Computed values

With r2SCAN, we obtain for TaPd6Ga in P4/mmm a states at Fermi level with spin-orbit coupling of 0.14 per eV per atom.
Calculations on Ba6Pd2HBr3 in C2/m with r²SCAN+rVV10 yield a volume of 34.5 Å³/atom.
Calculations on Ni4Zn3Si in P4/mmm with r2SCAN yield a field gradient Vzz (Si) of -1.39 ×10²¹ V/m² and a field gradient's asymmetry (Si) of 0.00.
With r²SCAN+U, we obtain for orthorhombic perovskite CaCoO3 in Pnma a states at the Fermi level per eV per atom of its element (Ca 3d) of 0.003, a states at the Fermi level per eV per atom of its element (Co 3d) of 0.040 and a states at the Fermi level per eV per atom of its element (O 2p) of 0.043.
Calculations on SrLa2Sn2 in P4/mbm with r2SCAN yield a field gradient Vzz (Sr) of 2.21 ×10²¹ V/m², a field gradient's asymmetry (Sr) of 0.00, a quadrupole coupling size (Sr) of 16.3 MHz, a highest NQR line (Sr) of 2.72 MHz, a field gradient Vzz (La) of 7.55 ×10²¹ V/m² and a field gradient's asymmetry (La) of 0.35.
Calculations on SrCa3Mg4 in P4/mmm with r2SCAN yield a nearest neighbours (Ca–Mg) of 3.43 Å and a nearest neighbours (Sr–Mg) of 3.55 Å.
Calculations on NaNd2CuS4 in Cmcm with r2SCAN (remark: 4f levels left out) yield a calculated band gap of 1.06 eV.
With r2SCAN, we obtain for SnSi2S6 in C2/c an elastic constant (C46) of 4.7 GPa.
With r²SCAN shifted to the HSE06 gap, we obtain for KGdPdO3 in C2/m a calculated onset above band gap of 0.63 eV, an onset of direct absorption at 10 per μm of 3.58 eV, a direct absorption at 589 nm of 0.00 per μm and an efficiency of an ideal solar cell 0.5 μm thick by direct absorption of 3.3 %.
With r2SCAN, we obtain for ScZrNi in Pnma an elastic constant (C11) of 126 GPa, an elastic constant (C12) of 70.4 GPa, an elastic constant (C13) of 88.6 GPa, an elastic constant (C22) of 155 GPa, an elastic constant (C23) of 76.9 GPa and an elastic constant (C33) of 159 GPa.
Calculations on BaZnPb in P63/mmc with r2SCAN yield a plasma frequency of 1.29 eV, a rms Fermi velocity of 3.88 ×10⁵ m/s, a resistivity times mean free path of 140 ×10⁻¹⁶ Ω m², a lowest plasma frequency of 0.68 eV, a highest plasma frequency of 1.50 eV and a resistivity times mean free path along best axis of 110 ×10⁻¹⁶ Ω m².
Calculations on CaMnF4 in P4/nbm with r²SCAN+U yield a calculated least direct gap of 5.06 eV.
With r2SCAN, we obtain for NbMo2 in I4/mmm a nearest neighbours (Mo–Mo) of 2.73 Å and a nearest neighbours (Nb–Mo) of 2.79 Å.
Calculations on AgScV2O7 in C2 with r²SCAN+SOC yield a r2SCAN gap with the coupling of 2.07 eV.
Calculations on Y5Ge2Sb2 in Cmce with r²SCAN+rVV10 yield an interband ε2 (0.5 eV) of 27, an interband ε2 (0.75 eV) of 17, an interband ε2 (1 eV) of 18, an interband ε2 (1.25 eV) of 12, an interband ε2 (1.5 eV) of 13 and an interband ε2 (2 eV) of 16.
With r²SCAN+rVV10, we obtain for Sr2YZrAs4 in P2/m a field gradient Vzz (Y) of 0.80 ×10²¹ V/m², a field gradient's asymmetry (Y) of 0.68, a field gradient Vzz (Zr) of -1.81 ×10²¹ V/m², a field gradient's asymmetry (Zr) of 0.42, a quadrupole coupling size (Zr) of 7.68 MHz and a highest NQR line (Zr) of 2.23 MHz.